Calculated properties

La<sub>3</sub>TiO<sub>4</sub>Cl<sub>5</sub> (space group Pnma, no. 62), (100) biaxial strain, ε = -1%; r2SCAN+D3(BJ); mean electron effective mass: 2.29 electron masses
Zn8S5Se2Te (space group P3m1); TASK; mean electron effective mass: 0.22 electron masses
ScGeIO<sub>6</sub> (space group P312, no. 149); mBJ (remark: doubtful: the cell's symmetry or starting geometry may have kept it from a lower structure); mean electron effective mass: 0.79 electron masses
C12H14N4O2 (space group P21/c), at 1.5 GPa; HLE16 (remark: doubtful); mean electron effective mass: 3.90 electron masses
silicon diselenide (SiSe<sub>2</sub>) (space group P-3m1, no. 164); r2SCAN+D3(BJ); mean electron effective mass: 0.32 electron masses
CsSbF4 (space group C2); hybrid DFT (HSE06); mean electron effective mass: 1.26 electron masses
Lu2Cu2SrPbTe6 (space group Amm2); DFT (r2SCAN) (remark: doubtful: two programs disagree under PBEsol); mean electron effective mass: 0.49 electron masses
Sn2PtS6 (space group C2/m), at 6 GPa; r2SCAN+D3(BJ); mean electron effective mass: 0.40 electron masses